Q: What does r²SCAN+rVV10 give for C16H30NiO6 in No. 2?
A: The magnetic moment is 0.04 μB per atom.

Q: What does r²SCAN give for Pr5Ge3C in No. 193?
A: The reflectance dip wavelength is 400 nm and the reflectivity at the dip is 37 %.